| Compound | Symmetry | Case | Method | Remark | Result |
|---|---|---|---|---|---|
| GaN | P63mc | threading edge (a-type) dislocation, Burgers vector 1/3⟨11-20⟩, line along [0001], glide plane (1-100), core structure: 8 ring, dipole array with cores 18 Å apart | HSE06 on r2SCAN geometries | not checked against measurements | line energy (core and elastic parts) 2.457 eV/Å |
| GaSb | F-43m | Lomer edge dislocation, Burgers vector 1/2⟨110⟩, line along ⟨110⟩, glide plane (001), core structure: 5/7 ring, dipole array with cores 22 Å apart | r2SCAN | not checked against measurements; the cell has little or no gap, so it may not be converged; the crystal between the cell's cores is strongly sheared | line energy (core and elastic parts, mean of the Ga and Sb cores) 0.834 eV/Å |
| germanium (Ge) | No. 227 | 90° Shockley partials, Burgers vector 1/6⟨112⟩, line along ⟨110⟩, glide plane (111), core structure: glide set, with the single-period reconstruction, dipole array with cores 20 Å apart | dielectric-dependent r2SCAN hybrid on r2SCAN geometries | not checked against measurements | line energy (core, elastic and stacking fault parts) 0.540 eV/Å |
| CdTe | F-43m | Lomer edge dislocation, Burgers vector 1/2⟨110⟩, line along ⟨110⟩, glide plane (001), lowest core structure found, dipole array with cores 23 Å apart | dielectric-dependent r2SCAN hybrid on r2SCAN geometries | not checked against measurements; the cell has little or no gap, so it may not be converged; the crystal between the cell's cores is strongly sheared | line energy (core and elastic parts, mean of the Cd and Te cores) 0.716 eV/Å |
| elemental rhodium (Rh) | No. 225 | 1/2⟨110⟩ dislocation with an angle of 60° between its Burgers vector and line direction, 1/2⟨110⟩(111) slip system, dislocation line along ⟨110⟩, dipole array with a core–core distance of 24 Å | r2SCAN on PBEsol geometries | not checked against measurements | line energy (core and elastic parts) 1.449 eV/Å |
| aluminium nitride (AlN) | No. 186 | 30° basal-plane Shockley partial, Burgers vector 1/3⟨1-100⟩, line along ⟨11-20⟩, glide plane (0001), core structure: shuffle set, without the glide set's core column, dipole array with cores 14 Å apart | dielectric-dependent r2SCAN hybrid on r2SCAN geometries | not checked against measurements | line energy (core, elastic and stacking fault parts, mean of the Al and N cores) 1.834 eV/Å |
| zinc telluride (ZnTe) | No. 216 | undissociated screw dislocation, dislocation with b = 1/2⟨110⟩ lying along ⟨110⟩, lowest-lying core structure located, periodic dipole model, 21 Å between cores | HSE06 on r2SCAN geometries | not checked against measurements | line energy (core and elastic parts) 0.500 eV/Å |
| nickel (Ni) | No. 225 | 1/2⟨110⟩ dislocation with an angle of 60° between its Burgers vector and line direction, 1/2⟨110⟩(111) slip system, dislocation line along ⟨110⟩, dipole array with a core–core distance of 21 Å | RPBE | not checked against measurements | line energy (core and elastic parts) 0.754 eV/Å; prelogarithmic elastic factor 0.360 eV/Å; excess volume per unit length 1.9 Å³/Å |
| BAs | F-43m | perfect screw dislocation, Burgers vector 1/2⟨110⟩, line along ⟨110⟩, lowest core structure found, dipole array with cores 17 Å apart | dielectric-dependent r2SCAN hybrid on r2SCAN geometries | not checked against measurements; a split core, whose energy depends on the cell; the lowest core is split in two, so its energy depends on the cell | line energy (core and elastic parts) 1.423 eV/Å |
| indium monophosphide (InP) | No. 216 | Frank partial at the edge of an interstitial-type faulted loop, b = 1/3⟨111⟩, ξ = ⟨110⟩, SF plane (111), best core geometry from the search, dipole configuration under periodic boundary conditions, core spacing 21 Å | dielectric-dependent r2SCAN hybrid on r2SCAN geometries | not checked against measurements; the cell has little or no gap, so it may not be converged | line energy (core, elastic and stacking fault parts, mean of the In and P cores) 0.891 eV/Å |
| ZnS | F-43m | perfect 60° dislocation, Burgers vector 1/2⟨110⟩, line along ⟨110⟩, glide plane (111), lowest core structure found, dipole array with cores 18 Å apart | r2SCAN | not checked against measurements; a split core, whose energy depends on the cell | line energy (core and elastic parts, mean of the S and Zn cores) 0.953 eV/Å |
| BP | F-43m | 90° Shockley partial, Burgers vector 1/6⟨112⟩, line along ⟨110⟩, glide plane (111), core structure: glide set, with the single-period reconstruction, dipole array with cores 16 Å apart | dielectric-dependent r2SCAN hybrid on r2SCAN geometries | not checked against measurements; the cell has little or no gap, so it may not be converged; an electronic state is unsure | line energy (core, elastic and stacking fault parts, mean of the B and P cores) 1.220 eV/Å |